When an O atom (bonded to 2 In, 1 Ga and 1 Zn; 3.32 Å from the defect) at interstitial H (charge -1; as a hydroxyl; nearest metals Zn at 2.6 Å, In at 2.7 Å, Ga at 2.7 Å, Zn at 2.8 Å and Ga at 2.9 Å) in a-InGaZnO<sub>4</sub> at a low density of 4.75 g/cm³ is calculated with DFT-r2SCAN (remark: such values missed their lab check; a learned potential made the glass; metals trap two of the electrons, and in HSE06 such forms are almost never as stable as charge +1; includes a lasting rearrangement of the glass), the ¹⁷O NMR quadrupolar coupling parameter C_Q is -2.21 MHz and the EFG asymmetry parameter η is 0.59.